DFT results

SnHg3Se4 (space group I-42m); MS-PBEl (remark: doubtful: the gap is so narrow that the bands may be inverted); directional harmonic mean hole mass ⟨1/mh*⟩⁻¹: 0.760 m₀
Sr2SBr2 (space group R-3m, #166); evGW0@r2SCAN; calculated Eg^dir: 6.314 eV
Tl2SnSe3 (space group P-1); SOGGA (remark: doubtful: it includes the strain energy of another functional's geometry); formation enthalpy: -0.32 eV per atom
MnCu14Al (space group P4/mmm, #123); PBEsol; bulk modulus B0: 159 GPa
AgInGa5 (space group P4/mmm, #123), +1.2% equibiaxial strain in (110); HSEsol+SOC; calculated electronic band gap: 0.00 eV
WC-type MoP, -2% equibiaxial strain in (11-20); PBEsol; N(E) within ~0.2 eV of EF: 0.397 states/eV per atom; ⟨vF⟩: 6.133 10⁵ m/s; strain energy: 17.79 meV/atom; mean in-plane stress σ∥ (positive = tensile): -9.908 GPa
N (space group C2/m, #12), at 0.5 GPa; HSE06+D3 (remark: doubtful); directional harmonic mean hole mass ⟨1/mh*⟩⁻¹: 4.978 m₀
Ga7AlSe5S3 (space group P3m1), +0.75% biaxial strain in the (0001) plane; rev-vdW-DF2; strain energy: 0.725 meV/atom; mean in-plane stress σ∥ (positive = tensile): 0.837 GPa